{"compound": "Hf2As(10-10) surface", "space_group": "P-62m, #189", "system": "12.5 Å thick", "method": "HSE12", "E_vac − E_F [eV]": 3.95}